[r2SCAN+rVV10//rev-vdW-DF2] HCOOH on Co(0001) (remark: the same calculation in rev-vdW-DF2 missed its lab check): E_ads (negative if bound) = -0.79 eV, formation energy (gas-phase references: H2O, CH4, H2) = 1.46 eV
[ωB97M-V//r2SCAN+rVV10] tricarbonyl(1,3-cyclohexadiene)ruthenium adsorbed on hydroxylated α-Al2O3(0001), with 15.3 bridging OH per nm², non-dissociative adsorption, θ = 0.73 nm⁻² (remark: not checked against measurements): adsorption energy E_ads (negative = exothermic) = -0.82 eV
[rev-vdW-DF2//r2SCAN+rVV10] Ta(NMe2)5 adsorbed on bare InP(110), coverage 0.68 per nm², intact (remark: the same calculation in r2SCAN+rVV10 missed its lab check): adsorption energy E_ads (negative = exothermic) = -1.05 eV
[RPBE//rev-vdW-DF2] Si2H6 adsorbed on Si-terminated NbSi2(10-12) precovered with 5.2 I per nm², 1.53 nm² surface supercell (remark: the same calculation in rev-vdW-DF2 missed its lab check on clean surfaces; the surface itself rearranges; an adsorbed state may be short-lived): E_ads (negative if bound) = 0.44 eV
[RPBE-D3//r2SCAN+rVV10] atomic F adsorbed on α-cristobalite SiO2(101) with 4.9 Si-CH3 per nm², coverage of 0.61 nm⁻² (remark: not checked against measurements; at best metastable, as a reacted form is lower in r2SCAN+rVV10; a bond of the surface opens): adsorption energy E_ads (negative = exothermic) = -0.78 eV, adsorption energy per half F2 molecule consumed, free F2 as reference = 0.20 eV
[rev-vdW-DF2] Ti(CH3)2Cp2 adsorbed on Si-terminated TiSi(210) (axes b < c < a) (remark: this method missed its lab check): E_ads (negative if bound) = -1.08 eV, E_f [reference phases: Ti(s), CH4(g), H2(g)] = 10.37 eV
[HSE06-D3//r2SCAN+rVV10] butanal adsorbed on Si(100)-(2×1), with one OH and one H on each dimer, and every OH on the same side of the row, non-dissociative adsorption, θ = 0.85 nm⁻² (remark: not checked against measurements; at best metastable, as a reacted form is lower in r2SCAN+rVV10): adsorption energy E_ads (negative = exothermic) = -0.66 eV
[RPBE//rev-vdW-DF2] SiCl3OH adsorbed on Si-terminated tetragonal WSi2(112) (remark: the same calculation in rev-vdW-DF2 missed its lab check): E_ads (negative if bound) = 0.12 eV, energy of formation from H2O(g), SiH4(g), HCl(g) and H2(g) = -2.71 eV
[rev-vdW-DF2] HCN(ads) on CoAl(110) with Al/Co termination (remark: this method missed its lab check): E_ads (negative if bound) = -2.29 eV, formation energy (gas-phase references: CH4, NH3, H2) = 0.92 eV
[HSE06-D3//r2SCAN+rVV10] BCl3 adsorbed on bare AlN(10-10), coverage 1.08 per nm², intact (remark: not checked against measurements; at best metastable, as a reacted form is lower in r2SCAN+rVV10): adsorption energy E_ads (negative = exothermic) = -0.90 eV
[r2SCAN+rVV10//rev-vdW-DF2] Al(CH3CH(CH2)CH3)2(N(CH3)2) adsorbed on Al-terminated Al3Ta(110) (remark: the same calculation in rev-vdW-DF2 missed its lab check): E_ads (negative if bound) = -2.28 eV, E_form using solid Al and CH4, NH3 and H2 gases as references = 5.35 eV
[ωB97M-V//r2SCAN+rVV10] hexafluoroacetylacetone (enol) adsorbed on chlorinated rutile TiO2(110), with 2.6 terminal Cl and 2.6 bridging Cl per nm², non-dissociative adsorption, θ = 0.87 nm⁻² (remark: not checked against measurements; depends on the slab's thickness): adsorption energy E_ads (negative = exothermic) = -1.30 eV